DFT results

Y6C2NO3 (space group C2/m), at 2 GPa by r2SCAN+SOC → N(E) within ~0.4 eV of EF 0.133 states/eV per atom
Ga3AlPSb3 (space group Pmm2) by DFT-r2SCAN → volume per atom 27 Å³ per atom